First-principles data

When the C_i[0] defect in 3C-Ag (27-atom cell) is calculated with DFT-LDA (remark: doubtful), the density of states N(E) averaged over approximately E_F ± 0.4 eV is 0.312 states/eV per atom.
We ran DFT-LDA on trigonal TiPd4Te6Se4 [P3m1] and found that its density of states N(E) averaged over approximately E_F ± 0.4 eV is 0.489 states/eV per atom.
We ran PBEsol+SOC on tetragonal In [I4/mmm] and found that its density of states N(E) averaged over approximately E_F ± 0.4 eV is 0.471 states/eV per atom.
We ran PW91 on the C_i[0] defect in rhombohedral TaNbC2 [R-3m] (28-atom cell) and found that its density of states N(E) averaged over approximately E_F ± 0.4 eV is 0.324 states/eV per atom.
We ran GGA-PBEsol on cubic RbAgF3 [Pm-3m] and found that its density of states N(E) averaged over approximately E_F ± 0.4 eV is 0.274 states/eV per atom.
We ran PBE+U on monoclinic Nb2ZrTiO8 [Pm] and found that its density of states N(E) averaged over approximately E_F ± 0.4 eV is 0.428 states/eV per atom, its spin polarization near E_F is 40.13 % and its maximum spin magnetic moment on a single atom is 0.722 Bohr magnetons.
We ran LAK on the Sn_Al defect (10-fold site) in rhombohedral PtCuAl4 [R-3m] (1 in 16) and found that its density of states N(E) averaged over approximately E_F ± 0.4 eV is 0.317 states/eV per atom.
When the Pd_Au defect (next to 10 Au and 2 Sn) in ζ′-Au5Sn (20% Pd) is calculated with r²SCAN, the density of states N(E) averaged over approximately E_F ± 0.4 eV is 0.319 states/eV per atom.
When PtCuAl3 [P-3m1] is calculated with GGA-PBE, the density of states N(E) averaged over approximately E_F ± 0.4 eV is 0.192 states/eV per atom.
When the v_Ni[0] defect in rock-salt NiO (32-atom cell) is calculated with vdW-DF2 (remark: doubtful), the density of states N(E) averaged over approximately E_F ± 0.4 eV is 0.514 states/eV per atom, the cell spin magnetic moment is 22.61 Bohr magnetons and the maximum spin magnetic moment on a single atom is 1.479 Bohr magnetons.
Measurements on Fe0.5Ni0.5 (alloy, Fm-3m) find an ordered moment of 2.6 μB (for Fe, neutron diffraction and magnetometry). When L10 NiFe [P4/mmm] is calculated with LAK, the density of states N(E) averaged over approximately E_F ± 0.4 eV is 0.536 states/eV per atom, the spin polarization near E_F is -56.74 % and the maximum spin magnetic moment on a single atom is 2.924 Bohr magnetons.
We ran GGA-PBEsol on the La_Sr defect in tetragonal SrPd2Ge2 [I4/mmm] (1 in 5) and found that its density of states N(E) averaged over approximately E_F ± 0.4 eV is 0.554 states/eV per atom.
When Y substituting for Lu in LuCu5 [I-4m2] (under -2% of biaxial strain in the (001) plane, 1 in 4) is calculated with GGA-PBEsol, the density of states N(E) averaged over approximately E_F ± 0.4 eV is 0.463 states/eV per atom.
We ran DFT-LDA on trigonal InGaNAs [P3m1] and found that its density of states N(E) averaged over approximately E_F ± 0.4 eV is 0.116 states/eV per atom.
When rhombohedral Zr2CN [R-3m] is calculated with DFT-LDA, the density of states N(E) averaged over approximately E_F ± 0.4 eV is 0.249 states/eV per atom.
When hexagonal BaTaS3 [P63/mmc] is calculated with r²SCAN (remark: doubtful), the density of states N(E) averaged over approximately E_F ± 0.4 eV is 0.233 states/eV per atom.
We ran revPBE on SnSi4Ge3C2 [Imm2] and found that its density of states N(E) averaged over approximately E_F ± 0.4 eV is 0.148 states/eV per atom.
When tetragonal Bi2GaAlSb4 [I-42m] is calculated with DFT-LDA, the density of states N(E) averaged over approximately E_F ± 0.4 eV is 0.393 states/eV per atom and the highest Gamma-point phonon wavenumber of the calculated cell is 276.5 cm-1.
We ran GGA-PBEsol on a neutral Ir vacancy (next to 11 Ir and 1 Ru) in RuIr6 [C2/m] (28-atom cell) and found that its density of states N(E) averaged over approximately E_F ± 0.4 eV is 0.952 states/eV per atom.
When Hf2ZrNb2S10 [Cm] is calculated with PBE+D3(BJ), the density of states N(E) averaged over approximately E_F ± 0.4 eV is 0.300 states/eV per atom.
We ran GGA-PBE on a neutral C vacancy in CSi3 [Fmm2] (32-atom cell) and found that its density of states N(E) averaged over approximately E_F ± 0.4 eV is 0.138 states/eV per atom.
When vanadium at the Ta position (site 1 of 3) in trigonal TaSiC2 [P3m1] (11.1% V) is calculated with GGA-PBE, the density of states N(E) averaged over approximately E_F ± 0.4 eV is 0.302 states/eV per atom.
We ran GGA-PBEsol on V substituting for Ti in Ti2MnCo [Fm-3m] (1 in 16) and found that its density of states N(E) averaged over approximately E_F ± 0.4 eV is 0.605 states/eV per atom.
We ran LAK on the Zn_Ge defect in monoclinic W2GeSi3 [P2/m] (1 in 4) and found that its density of states N(E) averaged over approximately E_F ± 0.4 eV is 0.236 states/eV per atom.